r2SCAN+SOC predicts that HfSe₄ (P4/mcc) has a formation energy of -0.9 eV/atom.

r2SCAN gives a (10-10) slab of Fe₆SiGe₂ (P-62m) (d_slab = 11.2 Å) a surface energy of 1.7 J/m2.

PBEsol gives a (010) slab of Y₇Pd₂Se₂ (Imm2) (d_slab = 7.6 Å) a density of states within about 0.2 eV of the Fermi level of 1.301 states/eV per atom.

PBEsol+SOC predicts that a (001) film of ordered Ba₀.₅Sr₀.₅ (thickness ~10 Å, Eu replacing the outermost Sr atoms) has a density of states within about 0.2 eV of the Fermi level of 1.910 states/eV per atom, a largest spin moment on one atom of 6.710 μB and a largest orbital moment on one atom, in size of 0.067 μB.

HISS predicts that a (100) slab of BaMgO₂ (P4/nmm) (d_slab = 5.9 Å) has a theoretical band gap of 4.1 eV.

MS0 gives the (010) surface of Tl3SeF (P21/m) (8.4 Å film) (remark: doubtful: it includes the strain energy of another functional's geometry) a surface energy of 0.1 J/m2.

PBEsol gives a (11-20) slab of LaAuAsH (P3m1) (d_slab = 8.7 Å) a distance between the film's outermost nuclei of 8.750 Å and a shortest distance between two atoms of 1.690 Å.

PBEsol predicts that a neutral O interstitial in Mg6CrS8 (Fm-3m) (30-atom cell, from the pure elements) has a formation energy of -1.1 eV.